{"formula": "trigonal SbTe2 (20-21)", "sg": "P-3m1", "xc": "r²SCAN+rVV10", "electron work function [eV]": 4.79}
{"formula": "USi3", "sg": "Pm-3m", "case": "(221) surface", "xc": "r²SCAN", "electron work function [eV]": 3.82}
{"formula": "tetragonal Ca3YZn4 (104)", "sg": "P4/mmm", "xc": "r²SCAN", "electron work function [eV]": 3.22}
{"formula": "TmTaB4", "sg": "P6/mmm", "case": "(11-24) surface", "xc": "r²SCAN", "electron work function [eV]": 3.67}
{"formula": "trigonal Sc3Cu2Ga (01-11)", "sg": "P-3m1", "xc": "r²SCAN", "electron work function [eV]": 3.11}
{"formula": "monoclinic RePO5 (110)", "sg": "C2/c", "xc": "r²SCAN", "electron work function [eV]": 7.00}
{"formula": "orthorhombic Nb3C (120)", "sg": "Pmmn", "xc": "r²SCAN", "electron work function [eV]": 4.11}
{"formula": "orthorhombic CaCu10Zn2 (101)", "sg": "Fmmm", "xc": "r²SCAN", "electron work function [eV]": 4.03}
{"formula": "monoclinic Zr2CO (24-1)", "sg": "C2/c", "xc": "r²SCAN", "electron work function [eV]": 2.29}
{"formula": "orthorhombic Li6Au (001)", "sg": "Cmcm", "xc": "PBEsol", "electron work function [eV]": 2.77}
{"formula": "tetragonal Cu2GeSe4 (101)", "sg": "I-42m", "xc": "r²SCAN+rVV10", "electron work function [eV]": 5.65}
{"formula": "ErCd4", "sg": "Imma", "case": "(001) surface", "xc": "r²SCAN", "electron work function [eV]": 4.08}
{"formula": "Ni3Sn7", "sg": "Im-3m", "case": "(211) surface, no spin", "xc": "r²SCAN", "electron work function [eV]": 4.30}
{"formula": "orthorhombic ThRhCd2 (100)", "sg": "Cmcm", "xc": "r²SCAN", "electron work function [eV]": 3.51}
{"formula": "MnFeCo6", "sg": "P4/mmm", "case": "(112) surface", "xc": "r²SCAN", "electron work function [eV]": 4.83}
{"formula": "L10-ordered MnGa (110)", "xc": "r²SCAN", "electron work function [eV]": 4.44}
{"formula": "tetragonal Pd5ZnP (111)", "sg": "P4/mmm", "xc": "r²SCAN", "electron work function [eV]": 4.89}
{"formula": "Ti2Ni2In", "sg": "P42/mnm", "case": "(100) surface, no spin", "xc": "r²SCAN", "electron work function [eV]": 3.85}
{"formula": "tetragonal InGaBi2 (102)", "sg": "I-42d", "xc": "PBEsol", "electron work function [eV]": 4.08}
{"formula": "hexagonal Ba3In (21-31)", "sg": "P63/m", "xc": "r²SCAN", "electron work function [eV]": 2.39}
{"formula": "orthorhombic PuBi2 (021)", "sg": "Cmcm", "xc": "r²SCAN+rVV10", "electron work function [eV]": 4.08}
{"formula": "cubic HoTl (111)", "sg": "Pm-3m", "xc": "r²SCAN", "electron work function [eV]": 3.67}
{"formula": "1T-ZrTe2", "sg": "P-3m1", "case": "(0001) surface", "xc": "r²SCAN+rVV10", "electron work function [eV]": 5.04}
{"formula": "trigonal MgNi2Sn2 (10-10)", "sg": "P-3m1", "case": "NM calculation", "xc": "r²SCAN", "electron work function [eV]": 3.78}
{"formula": "cubic CaRhP (520)", "sg": "P213", "xc": "r²SCAN", "electron work function [eV]": 3.70}
{"formula": "orthorhombic TaPd5 (131)", "sg": "Cmmm", "xc": "r²SCAN", "electron work function [eV]": 4.88}
{"formula": "Zr3O", "sg": "P6322", "case": "(11-20) surface", "xc": "r²SCAN", "electron work function [eV]": 3.56}
{"formula": "tetragonal YNb2Al4 (101)", "sg": "I4/mmm", "xc": "r²SCAN", "electron work function [eV]": 4.50}
{"formula": "rhombohedral Fe5Co2 (10-14)", "sg": "R-3m", "xc": "r²SCAN+rVV10", "electron work function [eV]": 4.20}
{"formula": "Sc5CN4", "sg": "I4/m", "case": "(001) surface", "xc": "r²SCAN", "electron work function [eV]": 4.15}
{"formula": "monoclinic MnPdSb6 (100)", "sg": "C2/m", "xc": "r²SCAN", "electron work function [eV]": 4.61}
{"formula": "monoclinic NaBa3O2 (10-1)", "sg": "P21/m", "xc": "r²SCAN", "electron work function [eV]": 2.45}